Simulation summary

r2SCAN meta-GGA run on GeSi9 (space group Cm), B substituting for Si (site 3 of 9), 1 in 27 (remark: doubtful) finished: ΔE_sub = 0.81 eV
SevenNet-l3i5+D3(BJ) (machine-learned potential) run on WMoS2Te2 (space group P3m1, no. 156), Bi(Te) (next to 3 Mo), 1 out of 8 finished: ΔE_sub = 0.92 eV
r2SCAN meta-GGA run on Ti2SiGe (space group C2/m, no. 12), Ga(Si), 1 out of 7 finished: ΔE_sub = 0.04 eV
DFT (PBE) run on Ga3AlP4 (space group Amm2), N substituting for P (next to 4 Ga), 1 in 16 finished: ΔE_sub = 1.06 eV
RPBE run on Ga2SbAs (space group Pmm2, no. 25), Bi(As) (site 2 of 2), 1 out of 6 (remark: doubtful: it includes the strain energy of another functional's geometry) finished: ΔE_sub = 0.74 eV
MACE-MPA-0 (machine-learned potential) run on rock-salt lead selenide, Sb(Se), 1 out of 16 finished: ΔE_sub = 1.73 eV
PET-OMat-S (machine-learned potential) run on In2AlSb3 (space group I-4m2, no. 119), Co(Al), 1 out of 5 finished: ΔE_sub = 1.69 eV
DFT (PBEsol) run on NiSi2 (space group Fm-3m), As substituting for Si, 1 in 16 (remark: doubtful: it includes the strain energy of another functional's geometry) finished: ΔE_sub = 0.90 eV
PET-OMat-S (machine-learned potential) run on GaAl3N4 (space group Pm, no. 6), Si(Al) (site 3 of 3), 1 out of 12 finished: ΔE_sub = 1.25 eV
RPBE run on ScAl (space group R-3m), Cd substituting for Al, under +4.5% of biaxial strain in the (111) plane, 1 in 16 (remark: doubtful: it includes the strain energy of another functional's geometry) finished: ΔE_sub = 0.20 eV
PET-MAD-S 1.6 (machine-learned potential) run on HfZr2TiSi4 (space group Pm), Sc substituting for Zr (site 1 of 2), 1 in 8 finished: ΔE_sub = 0.26 eV
PET-OMat-S (machine-learned potential) run on Mg2SSe (space group I-4m2), N substituting for S, 1 in 8 finished: ΔE_sub = 2.81 eV